DFT results

When EtOH adsorbed on bare cubic TaN(100), distorted (coverage 0.65 per nm², intact) is calculated with r²SCAN+rVV10 (remark: this method missed its lab check; the thin slab distorts; the surface is metastable, as it has a lower form), the adsorption energy, negative when adsorption is favourable is -1.28 eV.
When acetylacetone (enol) adsorbed on hydroxylated α-Al2O3(0001), with 15.3 bridging OH per nm² (adsorbed without dissociation, 0.73/nm²) is calculated with r²SCAN+rVV10 (remark: not checked against measurements), the adsorption energy, negative when adsorption is favourable is -0.84 eV.
We ran HSE06-D3//r²SCAN+rVV10 on GaEt3 adsorbed on amorphous HfO2 with 6.7 OH per nm² (adsorbed without dissociation, 0.84/nm²) (remark: not checked against measurements; one small patch, and a learned potential made the glass) and found that its adsorption energy, negative when adsorption is favourable is -1.57 eV.
When HCl on the α-cristobalite SiO₂(101) facet with 4.9 Si–H bonds per nm² (adsorbed without dissociation, 0.61/nm²) is calculated with RPA@PBEsol//r²SCAN+rVV10 (remark: not checked against measurements), the adsorption energy, negative when adsorption is favourable is -0.17 eV.